Simulation summary

PBEsol predicts that TaNb$_3$Cr$_3$ in P6mm has a calculated band gap of 0.0 eV. HSE06 predicts that InGaTe in P3m1 has a calculated band gap of 0.0 eV. BLYP gives HfPd$_2$Au in P4/mmm a calculated band gap of 0.0 eV. PBEsol gives a (010) slab of In$_5$P$_4$Sb in Cm (6.4-Å-thick slab) a calculated band gap of 0.4 eV. SCAN+rVV10 predicts that Ba$_2$NiF$_6$ in P$\bar{3}$m1 has a calculated band gap of 3.9 eV. PBEsol predicts that Mg2NiCoSb2 in Ibam has a calculated band gap of 0.0 eV. HSE06 predicts that Sc2Cu4Al5Ga in Cmmm has a calculated band gap of 0.0 eV. AM05 predicts that the (110) surface of TiTaW2 in F-43m (11.2 Å film) has a calculated band gap of 0.0 eV.